According to PBEsol, TiTaIr2 (space group P4/mmm) has a Debye temperature (elastic) of 342.2 K. According to PET-OMat-S (machine-learned potential), Mg₄Se₃S (space group #215) has a Debye temperature (elastic) of 264.2 K. At the PET-OMat-S (machine-learned potential) level, Hf4Zn2In5 (space group P2/m) shows a Debye temperature (elastic) of 261.3 K. At the PBEsol level, TiTaMo₃ (space group #42) shows a Debye temperature (elastic) of 364.7 K. At the PET-OMat-S (machine-learned potential) level, Mg₂Ge₂PSb₃ (space group #5) shows a Debye temperature (elastic) of 238.3 K. According to PET-OMat-S (machine-learned potential), In4Sn4BiSb3 (space group P-43m) has a Debye temperature (elastic) of 80.64 K. At the PBEsol level, Rb₃As₂ (space group #15) shows a Debye temperature (elastic) of 139.0 K. According to SevenNet-l3i5 (machine-learned potential), CsKAg₂F₆ (space group #97) (remark: doubtful) has a Debye temperature (elastic) of 237.2 K. At the PBEsol level, MgTiPd₂ (space group #65) shows a Debye temperature (elastic) of 326.7 K. According to PBEsol, Ir3Cu4Al3 (space group P2/m) has a Debye temperature (elastic) of 325.3 K. According to PBEsol, Zn₂TiSnO₆ (space group #146) has a Debye temperature (elastic) of 552.1 K. At the PBEsol level, BaPdZn₂ (space group #160) shows a Debye temperature (elastic) of 195.3 K. At the PBEsol level, HfZrNb2Sn2 (space group Fmm2) shows a Debye temperature (elastic) of 254.2 K. At the HSE06 level, Cd4SeSTe2 (space group I-4) shows a Debye temperature (elastic) of 182.3 K. According to SevenNet-0 (machine-learned potential), SrCa₂LaNi₈ (space group #160) has a Debye temperature (elastic) of 268.9 K. According to PET-MAD-S 1.6 (machine-learned potential), Mo₂S₂TeSe (space group #44) has a Debye temperature (elastic) of 195.4 K. At the MACE-MPA-0 (machine-learned potential) level, Fe₄CoGa (space group #8) shows a Debye temperature (elastic) of 458.4 K. According to PET-OMat-S (machine-learned potential), Zr3Ta3NiGe2 (space group P-62m) has a Debye temperature (elastic) of 331.7 K. According to MACE-MPA-0 (machine-learned potential), Hg₅Se₂Te₃ (space group #44) has a Debye temperature (elastic) of 140.7 K. At the r2SCAN level, TiRhPtCu (space group #2) shows a Debye temperature (elastic) of 401.0 K. At the PBEsol level, Sc₅As₄Se (space group #71) shows a Debye temperature (elastic) of 422.0 K. According to r2SCAN, Cu₄CoSn₂S₇ (space group #5) (remark: not the ground state) has a Debye temperature (elastic) of 320.2 K. According to PBEsol, WTi3Mo2C6 (space group C2/m) has a Debye temperature (elastic) of 799.3 K. At the HSE06 level, In3Al4P2As5 (space group Cm) shows a Debye temperature (elastic) of 344.2 K. According to LDA, B2 MoW has a Debye temperature (elastic) of 412.0 K. At the PBEsol level, MgSc₆Cu₅ (space group #65) shows a Debye temperature (elastic) of 350.5 K. According to PBEsol, FeBi₂F₈ (space group #12) has a Debye temperature (elastic) of 272.8 K. At the PBEsol level, YHf5N6 (space group C2/m) shows a Debye temperature (elastic) of 530.9 K. According to PET-OMAD-S (machine-learned potential), Ge₅Si (space group #12) has a Debye temperature (elastic) of 342.4 K. At the PBEsol level, LaZnSi (space group #22) shows a Debye temperature (elastic) of 372.3 K. At the LDA level, Cs₂NiH₄ (space group #139) shows a Debye temperature (elastic) of 131.9 K. According to PBEsol, Hf2Zn2Ga (space group Cmmm) has a Debye temperature (elastic) of 329.2 K.